Calculated properties

With HSE06 on r2SCAN geometries, we obtain for an O atom (neighbours Ga at 1.86 Å (which has 4 O), Zn at 2.07 Å (4 O), Ga at 2.18 Å (5 O), In at 2.27 Å (5 O); 2.53 Å from the defect) at an O vacancy (charge +1; the missing O was bonded to 1 In, 1 Ga and 1 Zn; nearest metals Ga at 1.8 Å, In at 2.1 Å, Zn at 2.7 Å, Zn at 3.0 Å and Ga at 3.4 Å) in amorphous InGaZnO4 (remark: not checked against measurements; a learned potential made the glass; this form is never the stable one in HSE06) an oxygen-17 isotropic hyperfine coupling (HFC) of -108 MHz, a smallest-magnitude principal component of the oxygen-17 hyperfine interaction of -94.0 MHz, an intermediate-magnitude principal value of the ¹⁷O hyperfine tensor of -95.0 MHz and a largest-magnitude principal component of the oxygen-17 hyperfine interaction of -136 MHz.